{"formula": "InGaZnO4 in a low-density amorphous state at 5.53 g/cm³", "case": "In atom (bonded to 6 O; 3.49 Å from the defect) at an O vacancy (charge 0; the missing O was bonded to 2 In and 1 Ga; nearest metals In at 1.5 Å, Ga at 1.7 Å, In at 2.5 Å, Zn at 3.2 Å and In at 3.5 Å)", "xc": "HSE06 on r2SCAN geometries", "remark": "such values missed their lab check, which had only other elements; a learned potential made the glass; the sign means little, as η is near 1", "quadrupole coupling C_Q of ¹¹⁵In [MHz]": 121}